DFT results

Within r2SCAN, the (010) surface plane of Ti₄CN₃ in No. 12 (4.5 Å thin film) (remark: doubtful) is found to have a density of electronic states g(E) within roughly 0.2 eV on either side of the Fermi level of 0.365 states/eV per atom.
PdNiSi2 in P21 was studied in PBE, where its density of electronic states g(E) within roughly 0.2 eV on either side of the Fermi level equals 0.299 states/eV per atom.
The (11-20) surface of CoCu in P-6m2 (8.6 Å film) was studied in optB86b-vdW, where its density of electronic states g(E) within roughly 0.2 eV on either side of the Fermi level equals 1.081 states/eV per atom and its largest on-site spin moment equals 1.741 μ_B.
The (100) surface plane of NiCoFe in No. 12 (5.9 Å thin film) was studied in LDA (remark: doubtful), where its density of electronic states g(E) within roughly 0.2 eV on either side of the Fermi level equals 1.516 states/eV per atom and its spin polarization near E_F equals 3.24 %.